Computed values

compound & space group & case & method & remark & result \\
\hline
3C-SiC & - & Al$_\text{Si}$-Al$_\text{Si}$, in its lowest form at each charge & DD-r²SCAN & the pair may not be bound; not checked against measurements & transition level above valence band (-1/-2) 1.04 eV; pressure coefficient of the transition level's height above the valence band (-1/-2) 3 meV/GPa; pressure coefficient of the transition level's depth below the conduction band (-1/-2) -5 meV/GPa \\
amorphous In-Ga-Zn oxide (In:Ga:Zn = 5:1:3) & - & O atom (bonded to 1 In and 3 Zn; 2.97 Å from the defect) at an O vacancy holding one H (charge +1; as H on metal; the missing O was bonded to 2 In and 2 Zn; nearest metals Zn at 1.8 Å, In at 2.2 Å, In at 2.2 Å, Zn at 2.9 Å and Zn at 3.5 Å) & HSE06 on r²SCAN geometries & such values missed their lab check; a learned potential made the glass & quadrupole coupling C_Q of ¹⁷O 3.64 MHz \\
reaction SiH$_3$CH$_3$* → SiH$_2$CH$_3$* + H* on Si-terminated TaSi$_2$(10$\bar{1}$2) precovered with 7.9 CH$_3$ per nm² & - & 1.53 nm² cell & harmonic transition-state theory on r²SCAN+rVV10//rev-vdW-DF2 & the same calculation in rev-vdW-DF2 missed its lab check on clean surfaces' barriers; the surface itself rearranges; the layer rearranges into a lower form than its reference; an adsorbed state may be short-lived; the layer has a lower arrangement that the search missed; counts from the reactant's rearranged layer; the top may be too high, as its layer is in a higher form than the reactant's; only an estimate, as no saddle converged & log10 of the forward rate constant in s⁻¹ (200 °C) 10.6; log10 of the forward rate constant in s⁻¹ (300 °C) 11.0; log10 of the forward rate constant in s⁻¹ (400 °C) 11.2 \\
the reaction HCOOH* → CHOH* + O* on Ir(211) precovered with 1.6 acac per nm² & - & 1.82 nm² cell, acac: acetylacetonate & harmonic transition-state theory on RPBE//rev-vdW-DF2 & the layer has a lower arrangement that the search missed; counts from the reactant's rearranged layer; the top may be too high, as its layer is in a higher form than the reactant's; the search may have missed a lower arrangement of the layer & log10 of the backward rate constant in s⁻¹ (300 °C, per site at unit coverages) -0.3 \\
Sc-doped polar orthorhombic HfO$_2$ (Pca2₁) with Sc on 6.25% of cation sites and charge-compensating vacancies on 1.56% of O sites & - & (001) film at +1% biaxial strain, one quasi-random Hf30Sc2O63 cell, uniform polarization reversal with oxygen crossing the cation planes, through Pbcm & PBEsol & the same calculation in r2SCAN+rVV10 missed its lab check; real films switch at far lower fields & intrinsic coercive field from the path's steepest slope (forward) 18.1 MV/cm; intrinsic coercive field from the path's steepest slope (backward) 18.0 MV/cm \\
reactant-side complex (gas-phase oxidative addition, RuH$_2$(PF$_3$)$_3$ + NH$_3$ → RuH$_3$(NH$_2$)(PF$_3$)$_3$) & - & singlet & PBE0-D3(BJ)//ωB97X-D3(BJ) & not checked against measurements & enthalpy at 298 K relative to the separated reactants -132.2 kJ/mol \\
gas-phase adduct of Ti(CH$_3$)Cl$_3$ with HCOOH preceding protonolysis to Ti(HCOO)(CH$_3$)Cl$_2$ and HCl & - & singlet & ωB97X-D3(BJ) & - & Ti-Cl distance (bond that the reaction breaks) 2.29 Å; Ti-Cl Mayer bond order (bond that the reaction breaks) 0.87; H-O distance (bond that the reaction breaks) 0.99 Å; H-O Mayer bond order (bond that the reaction breaks) 0.87; Ti-O distance (bond that the reaction forms) 2.21 Å; Ti-O Mayer bond order (bond that the reaction forms) 0.28 \\
reactant complex (RC) for the insertion reaction Al(CH$_3$)$_2$Cl + GeH$_2$ → Al(GeH$_2$Cl)(CH$_3$)$_2$ in the gas phase & - & singlet & ωB97X-D3(BJ) & - & Al-Cl distance (bond that the reaction breaks) 2.11 Å; Al-Cl Mayer bond order (bond that the reaction breaks) 1.16; Al-Ge distance (bond that the reaction forms) 2.61 Å; Al-Ge Mayer bond order (bond that the reaction forms) 0.41; Ge-Cl distance (bond that the reaction forms) 4.00 Å; Ge-Cl Mayer bond order (bond that the reaction forms) 0.00 \\
Al(C$_2$H$_5$)$_3$* → Al(C$_2$H$_5$)$_2$* + C$_2$H$_5$* on PF$_3$-precovered (2.9 nm⁻²) Al/Ir-terminated IrAl(110) & - & 1.02 nm² cell & harmonic transition-state theory on rev-vdW-DF2 & this method missed its lab check on clean surfaces' barriers; the barrier may be far too high, as the path may not begin at the reactant's lowest pose; the saddle has no imaginary mode on a rigid slab; may be too fast, as any rise to the separated fragments isn't counted & log10 of the reaction probability per collision from the gas (300 °C, if the layer doesn't block it) -0.8 \\
bixbyite In$_2$O$_3$ & Ia$\bar{3}$ & Mo$_\text{In}$-Ga$_\text{In}$, charge +1, spin 1, on the In site with 6 O at a mean 2.18 Å and the In site with 6 O at a mean 2.19 Å, about C1 symmetry, nucleus: Ga with 6 O at 2.00 to 2.24 Å, part of the defect, 3.35 Å from the atom with the most spin & HSE06 & the isotropic part lacks core polarization & isotropic ⁶⁹Ga hyperfine coupling a 58.6 MHz; axial ⁶⁹Ga hyperfine coupling b (A∥ = a + 2b) 1.27 MHz \\
Si$_3$H$_8$* + F* → SiH$_3$SiH$_2$SiH$_2$* + HF* step on Si-terminated MoSi$_2$(112) (tetragonal phase) at 14.5 nm⁻² F precoverage & - & 1.24 nm² cell & r²SCAN+rVV10//rev-vdW-DF2 & not checked against measurements; the surface itself rearranges; the layer rearranges into a lower form than its reference; an adsorbed state may be short-lived; the layer rearranges into a higher form than its reference, and a lower one may exist; the layer has a lower arrangement that the search missed; may include a further rebuilding of the surface & reaction energy (each species adsorbed separately) 1.25 eV \\
the reaction Ni(iPr-dad)2* → Ni(iPr-dad)* + iPr-dad* on Ni/Si-terminated NiSi(111) precovered with 2.6 Si per nm² & - & 1.54 nm² cell, iPr-dad: 1,4-diisopropyl-1,4-diazabutadiene & harmonic transition-state theory on optB88-vdW//rev-vdW-DF2 & the same calculation in rev-vdW-DF2 missed its lab check on clean surfaces' barriers; the saddle has no imaginary mode on a rigid slab; the surface itself rearranges; DFT didn't follow the whole path; may be too fast, as any rise to the separated fragments isn't counted & log10 of the forward rate constant in s⁻¹ (200 °C) 6.6; log10 of the forward rate constant in s⁻¹ (300 °C) 7.6; log10 of the forward rate constant in s⁻¹ (400 °C) 8.3; log10 of the reaction probability per collision from the gas (300 °C) 0.0 \\
prereaction complex for the ligand exchange ScH$_2$Br(g) + BH$_3$(g) → ScH$_3$(g) + BH$_2$Br(g) & - & singlet & ωB97M-V//ωB97X-D3(BJ) & not checked against measurements & enthalpy at 298 K relative to the separated reactants -241.8 kJ/mol \\
Si0.5Ge0.5(100)-(2×1), with one H on each dimer atom & - & Sn atom (in C6H18N3Sn; bonded to 3 N, and to Si of the surface) of the adsorbed product of the step Si-H* + Sn(NMe2)4 → Si-Sn(NMe2)3* + HNMe2, coverage 0.82 per nm² & r²SCAN on r²SCAN+rVV10 geometries & one random arrangement of the alloy; the product may have lower forms & Bader charge of Sn (ground state) 1.61 e; Bader charge of Sn (with the core hole, counting its charge) 1.61 e; adsorbate's gain of Bader electrons with the core hole (which overstates the charge transfer) 0.55 \\
orthorhombic Sb2Se3 & Pnma & Bi on Se's site, on the 4c site with 3 Sb neighbours at a mean 2.87 Å, in the growth that favours it most, with chemical potentials relative to the elements of -0.37 eV for Bi and -0.48 eV for Se & r²SCAN+rVV10 with HSE06 band edges & not checked against measurements & formation energy with Fermi level at valence band top (charge -1) 2.04 eV \\
ZrO2 & P42/nmc & tetragonal structure, in tension along [110], other stresses relaxed & r²SCAN & not checked against measurements; in r2SCAN an instability sets in before the peak & engineering tensile strain at the peak stress 47.5 % \\
the reaction Pt(CH2CHCH2)2* → Pt(CH2CHCH2)(CH2CHCH)* + H* on Si-terminated PtSi(011) (axes b < a < c) precovered with 15.8 Si per nm² & - & 1.58 nm² cell & r²SCAN+rVV10//rev-vdW-DF2 & the same calculation in rev-vdW-DF2 missed its lab check on clean surfaces' barriers; the surface itself rearranges; the layer rearranges into a higher form than its reference, and a lower one may exist; the search may have missed a lower arrangement of the layer & activation barrier from the adsorbed reactant 1.47 eV; energy of the transition state relative to the gas-phase reactant -1.81 eV \\
clean monoclinic WO$_3$(001) & - & ordered monolayer of the thiol C7H8S (R-SH → RS* + H*, R = benzyl, H* on a surface anion), 3.69 molecules per nm², 2 per cell & rev-vdW-DF2 & this kind of calculation missed its lab check; protons moved, so the layer isn't quite the equation's product & monolayer thickness (from the uncoated surface's top atom to the molecules', not counting H) 5.2 Å \\
reaction of Ta(CH$_3$)$_3$Cl$_2$ with PH$_3$ to form Ta(CH$_3$)$_2$(PH$_2$)Cl$_2$ and CH$_4$ in the gas phase & - & - & transition-state theory with Eckart tunneling on ωB97M-V//ωB97X-D3(BJ) & this method missed its lab check on rates & log10 of the reaction probability per collision (100 °C, high-pressure limit) -19.5; log10 of the reaction probability per collision (200 °C, high-pressure limit) -16.4; log10 of the reaction probability per collision (300 °C, high-pressure limit) -14.4; log10 of the reaction probability per collision (400 °C, high-pressure limit) -12.9 \\
hydrogen-free a-SiOC containing 9 at.% carbon (Si$_{42}$C$_{10}$O$_{64}$ cell) & - & reaction Si-O + H2S → Si-SH + H-O of one molecule with one Si-O bond, at one 1.63 Å bond picked as typical, with the attacked Si bonded to 4 O, and the leaving O to 2 Si at an angle of 134° to the bond & r²SCAN+rVV10 & the glass is a bond-switching model & zero-point correction to the energy of the molecule beside the bond before it reacts (relative to the free gas and the empty glass) 0.04 eV; zero-point correction to the transition-state energy (relative to the free gas and the empty glass) 0.02 eV; zero-point correction to the reaction energy (from the free gas and the empty glass) 0.16 eV \\
pristine am-Al$_2$O$_3$ surface & - & surface Al atom (bonded to 3 O, and to Cl of the adsorbate; 0.2 Å below the adsorbate-free surface's top heavy atom) beside intact adsorbed ZrCl4, coverage 0.90 per nm² & r²SCAN ΔSCF on r²SCAN+rVV10 geometries & its lab check passed, but had no case like this; one small patch, and a learned potential made the glass; its calibration, in a metal, may not carry over; at best metastable, as a reacted form is lower & core-level Al 2p3/2 binding energy (from the vacuum level of the adsorbate-free surface, calibrated to one measured line) 80.05 eV \\
amorphous Ga-Zn oxide (Ga:Zn = 5:1) & - & Ga atom (bonded to 4 O; to 5 O without the defect; 3.85 Å from the defect) at an O vacancy holding two H (charge 0; as two H on metals; the missing O was bonded to 3 Ga; nearest metals Ga at 1.9 Å, Ga at 2.1 Å, Ga at 2.6 Å, Ga at 3.0 Å and Ga at 3.4 Å) & HSE06 on r²SCAN geometries & such values missed their lab check; a learned potential made the glass & quadrupole coupling C_Q of ⁷¹Ga 29.5 MHz \\
amorphous InGaO_x (In/Ga = 3/1) & - & O atom (bonded to 3 In at 2.06 to 2.11 Å), defect-free, quenched sample 6 & r²SCAN with semicore states & such values missed their lab check; a learned potential made the glass & quadrupole coupling C_Q of ¹⁷O 4.59 MHz \\
second transition state in the aqueous cleavage of the Si-O bond of SiF-O at a bridgehead of the cage Si(OSiH2O)3SiH (a cluster model of SiO2) by HF with H3O⁺ & - & 3 further explicit waters, etchant at 1 mol/L, its parts already together, associative path; at this point: H transfer & B3LYP-D4/C-PCM & - & Si-O distance (bond to the leaving group) 1.862 Å; magnitude of the imaginary frequency 519 cm-1 \\